{"compound": "bare Ta(110)", "system": "reaction HfCl4 → HfCl2* + Cl* + Cl* (in which further bonds part too), 1.23 nm² cell", "method": "r2SCAN+rVV10", "Hf-Cl distance at the transition state (a bond that the reaction breaks) [Å]": 3.87, "lower bound on the transition state's imaginary frequency [cm-1]": 46, "zero-point correction to the transition-state energy (relative to the separated reactants) [eV]": 0.01}
{"compound": "chlorinated m-HfO2(-111) with Cl coverages of 2.3 nm⁻² terminal and 6.9 nm⁻² bridging", "system": "etch step *HfCl2 + HCl(g) → *HfCl2-Cl + H (on 1 O) (HCl splitting its H-Cl bond), at a site where one Hf atom starts bonded to O at 1.98, O at 2.03, O at 2.06, O at 2.17, O at 2.31, Cl at 2.42, Cl at 2.73 Å, 1.31 nm² cell", "method": "r2SCAN+rVV10", "remark": "includes the strain of a crowded layer", "Hf-Cl distance at the transition state (a bond that the reaction forms) [Å]": 2.70, "Cl-H distance at the transition state (a bond that the reaction breaks) [Å]": 1.55, "lower bound on the transition state's imaginary frequency [cm-1]": 842}
{"compound": "clean (111) surface of copper", "system": "reaction HfCpCl3 → Hf(C5H5)Cl2* + Cl* (HfCpCl3 = trichloro(cyclopentadienyl)hafnium), in-plane cell area 0.88 nm²", "method": "r2SCAN+rVV10", "Hf-Cl distance at the transition state (a bond that the reaction breaks) [Å]": 2.96, "lower bound on the transition state's imaginary frequency [cm-1]": 42, "zero-point correction to the transition-state energy (relative to the separated reactants) [eV]": -0.01}
{"compound": "clean (0001) surface of cobalt", "system": "reaction HfCl4 → HfCl3* + Cl*, in-plane cell area 0.84 nm²", "method": "r2SCAN+rVV10", "Hf-Cl distance at the transition state (a bond that the reaction breaks) [Å]": 2.64, "lower bound on the transition state's imaginary frequency [cm-1]": 41, "zero-point correction to the transition-state energy (relative to the separated reactants) [eV]": 0.00}
{"compound": "bare Pt(111)", "system": "reaction HfCl4 → HfCl3* + Cl* (dissociative adsorption), 1.07 nm² cell", "method": "r2SCAN+rVV10", "remark": "its electronic state is in doubt", "Hf-Cl distance at the transition state (a bond that the reaction breaks) [Å]": 3.16, "lower bound on the transition state's imaginary frequency [cm-1]": 64}